Crystal	Symmetry	Method	Nearest neighbours (U–Se) [Å]	Nearest neighbours (Ac–Se) [Å]	Nearest neighbours (Cs–Se) [Å]
Cs$_4$AcU$_3$Se$_8$	R$\bar{3}$m	r²SCAN+rVV10	2.99	3.09	3.55